Calculated properties

Calculations on Sc<sub>2</sub>MgC in P4/nmm with r2SCAN yield a total magnetic moment per atom of 0.00 μ_B/atom.